Simulation summary

With SevenNet-l3i5 (machine-learned potential), we obtain for Zn6AlGa3O12 (Pm) an average volume per atom of 11 Å³/atom.
Calculations on Se_i[0] in BiSb3Se3Te3 (Cm, #8) (supercell of 30 atoms) with DFT-LDA yield a calculated E_gap (HOMO-LUMO) of 0.105 eV.
Calculations on MoCrC2 (P63/mmc) with r²SCAN+rVV10 yield a D(E) averaged from about 0.4 eV below to about 0.4 eV above EF of 0.359 states/eV per atom.
With DFT (PBE), we obtain for Na (Im-3m, #229) a D(E) averaged from about 0.4 eV below to about 0.4 eV above EF of 0.469 states/eV per atom, a Drude ħω_p (rms average over x, y and z) of 6.018 eV and a directionally averaged resistivity–mean free path product of 14.05 10⁻¹⁶ Ω m². Experimentally, it has a plasma energy of 5.91 eV (from optical plasma edge, core polarisation neglected).
Calculations on a sheet of ScSbSe2Te (R3m) (2 layers) with DFT-LDA (remark: doubtful) yield a workfunction of 6.3 eV.
Calculations on β-Ge3N4 (P63/m) with DFT (PBEsol) (remark: doubtful) yield a formation energy from the elements of -0.1 eV per atom. As measured, Ge3N4 (phase not stated) has a formation enthalpy of -61.9 kJ/mol (298 K).
Calculations on the (100) surface of Ti4CN (I-4m2) (8.3 Å film) with DFT-LDA yield a D(E) averaged from about 0.2 eV below to about 0.2 eV above EF of 0.579 states/eV per atom.
With PBE+D3(BJ), we obtain for a sheet of WMoS3Se (Cm) (1 layer) a direction-averaged hole mass mh (harmonic mean) of 0.529 m_e.
Calculations on V_Te[0] (site 4 of 4) in Bi3Te2Se (P3m1, #156) (36-atom supercell, elemental reference states) with PBE+D3(BJ) yield an energy of formation of 1.9 eV.
Calculations on P_Si[0] in Si3P4 (I-43d, #220) (Si-rich case, periodic cell with 28 atoms) with MACE-MPA-0 (machine-learned potential) yield an energy of formation of 0.8 eV.
With MACE-MPA-0+D3(BJ) (machine-learned potential), we obtain for ordered BiSb3Se0.5S2.5Te3 (Pm, #6) a G_VRH of 16.93 GPa, a polycrystalline Young's modulus (Hill) of 43.86 GPa, a highest Gamma-point phonon wavenumber of the calculated cell of 250.4 cm^-1, a mixing energy relative to BiSb3Se3Te3 and BiSb3S3Te3 in the R3m structure of -0.821 meV per atom and a ν (Hill average) of 0.295.
With r²SCAN+rVV10, we obtain for an ordered Hf0.5Ti0.5O2(100) slab (C2/m, #12) (5.1 Å thick) a valence band maximum below the vacuum level of 6.3 eV.
With DFT (PBEsol), we obtain for Cu substituting for Ni in NiB (Cmcm) (1 in 12) a unit-cell parameter a of 2.907 Å, a unit-cell edge length b of 7.325 Å, a lattice constant c of 2.971 Å, an average distance from the dopant site to its 7 nearest neighbors of 2.187 Å and a change in cell volume per atom of 0.883 %.
Calculations on a β-MoSi2(0001) slab (13.1 Å thick) with PET-OMAD-S (machine-learned potential) yield a surface energy γ of 1.9 J m-2.
With PBE0@PBE, we obtain for a BaZrO3(100) slab (I4/mcm, #140) (11.9 Å thick) a conduction band minimum below the vacuum level of 1.4 eV.
With DFT (PBE), we obtain for an α-LiAlO2(11-20) slab (7.0 Å thick) a conduction band minimum below the vacuum level of 2.3 eV.